| compound | symmetry | system | theory | remark | result |
|---|---|---|---|---|---|
| reaction Ir(CH2CHCHCH2)(Cp)* + O* → Ir(Cp)* + CH2CHCH(CH2)O* on Ir(111) | - | - | rev-vdW-DF2 | this method missed its lab check; the path may rise further; only an estimate, as no saddle converged | reaction barrier referenced to the separately adsorbed reactants 0.82 eV |
| wurtzite OZn | P63mc | H at an interstitial site, q = +1 | PBEsol (partly with r²SCAN force constants) + T-matrix | not checked against measurements; the defect's scattering is probably a little low; a weak resonance can come from the cell's size; rough, as an atom is too loosely held to be harmonic | ν_res for phonon scattering 1.5 THz |
| Al(NMe2)3 adsorbed on bare Ru(0001) | - | coverage 0.99 per nm², intact | vdW-DF2 | - | length of the shortest adsorbate-to-surface Al-Ru bond 2.69 Å |
| interstitial H in amorphous InGaZnO4 (cooled at 3 K/ps) | - | 168-atom sample no. 8, Fermi level at the conduction band minimum, against ½H2 | DD-PBE0 | a learned potential made the glass; the activation energy is too high, to judge by measurements | combined formation (lowest) and long-range migration energy, E_f + E_b, in the +1 charge state 0.68 eV |